First-principles data

Formula  Case  Theory  Remark  Result
surface-hydroxylated m-HfO2(001) (7.6 OH_br/nm²)  C atom (bonded to 2 C and N) of intact adsorbed aniline, coverage 0.95 × 10¹⁴ cm⁻²  PBEsol ΔSCF on r2SCAN+rVV10 geometries  not checked against measurements  core-level C 1s binding-energy shift (relative to C bonded to N and 2 C in gaseous aniline) -0.29 eV
clean Ge(100)-p(2×2) with buckled dimers  C atom (bonded to O and 2 C, and to Ge of the surface) of intact adsorbed acetone, coverage 0.78 × 10¹⁴ cm⁻²  HSE06 ΔSCF on r2SCAN+rVV10 geometries  not checked against measurements  core-level C 1s binding-energy shift (relative to C bonded to O and 2 C in gaseous acetone) -3.91 eV